amorphous InGaZnO$_{4}$, Zn atom (neighbours O at 1.86, 1.87, 2.13 and 2.16 Å; nearest metal In at 2.87 Å; 2.88 Å from the defect) at an O vacancy holding two H (charge +1; as two H on metals; the missing O was bonded to 1 Ga and 2 Zn; nearest metals Zn at 1.7 Å, Zn at 2.6 Å, Ga at 3.5 Å, Zn at 3.5 Å and Zn at 3.5 Å) by LAK on r2SCAN geometries (remark: a learned potential made the glass; this form is never the stable one in HSE06) -> s-channel spin population in the atom's projector augmented-wave sphere -0.001 electrons, p contribution to the atom's net spin in its projector augmented-wave (PAW) sphere 0.000 electrons, on-site d spin population (PAW sphere) 0.005 electrons